DFT-r2SCAN predicts that Pt1 Rh1 Zn6 [Fmmm] has a density of states at the Fermi energy including spin-orbit interaction of 0.32 per eV per atom and an E$_{coh}$ with spin-orbit coupling of 2.71 eV atom⁻¹. r2SCAN shifted to the HSE06 gap gives Cs1 Cu1 S3 Zr1 [Cmcm] an index of refraction for a-polarized light (589 nm) of 2.92, a refractive index along the b axis at 589 nm of 2.57 and a refractive index n$_c$ at 589 nm of 3.27. r2SCAN+rVV10 shifted to the HSE06 gap gives C$_{12}$H$_{22}$N$_4$O$_{10}$ [P$\bar{1}$] a direct absorption onset at α = 1 μm⁻¹ of 6.21 eV, a theoretical offset of the absorption onset above the band gap of 0.25 eV, a direct absorption onset at α = 10 μm⁻¹ of 6.50 eV, an α$_{direct}$ at λ = 589 nm of 0.00 per μm and a maximum theoretical PV efficiency for a 0.5-micrometer-thick absorber (direct absorption only) of 0.0 %. r2SCAN+rVV10 gives Ca1 Cl6 Cs1 Tl1 [P312] an enthalpy of formation of -1.9 eV atom⁻¹. DFT-r2SCAN predicts that Cs2KNaH4 [P2/m] has a hole effective mass at 14° from the c* axis of 0.91 m0, a hole mass along the b-axis of 1.6 m0 and a m* of holes at 14° from the a-axis of 2.3 m0. r2SCAN+rVV10 predicts that (NO)(BrF4) [I4cm] has an energy above the ground-state hull of 0.0 meV atom⁻¹, an atomisation energy per atom of 2.63 eV atom⁻¹ and a mass density of 3.09 g/cm³. DFT-r2SCAN predicts that C3 Hf2 Ti1 [Pnma] has a mean Bader basin volume V$_{Bader}$ of Hf of 10.8 Å^3, a mean Bader basin volume V$_{Bader}$ of Ti of 8.4 Å^3 and a mean Bader basin volume V$_{Bader}$ of C of 13.5 Å^3. DFT-r2SCAN predicts that Sr2InGa3 [Cm] has a plasma frequency of 2.60 eV, a square root of the mean-square Fermi velocity of 6.07 ×10⁵ m/s, a product of resistivity and mean free path of 47.2 ×10⁻¹⁶ Ω m², a minimum plasma frequency of 2.24 eV, a largest principal plasma frequency of 3.10 eV and a ρλ along the most favorable axis of 34.0 ×10⁻¹⁶ Ω m².